DFT results

formula, system, theory, remark, transition-state energy relative to the gas-phase molecule and pristine glass [eV], ΔE‡ relative to the molecule's lowest minimum beside the bond [eV]
"BPSG (Si28B6P4O75 model, Si:B:P = 14:3:2)", "reaction P-O + H2 → P-H + H-O of one molecule with one P-O bond, at one 1.57 Å bond picked for a low product, with the attacked P bonded to 4 O, and the leaving O to 1 P and 1 Si at an angle of 163° to the bond", r2SCAN on r2SCAN+rVV10 geometries, "barely checked against measurements; the glass is a bond-switching model; probably about 0.2 eV too low, to judge by coupled cluster on molecules; the highest of 2 saddles; the H passes by way of another atom; a higher saddle may lie on the way", 2.26, 2.28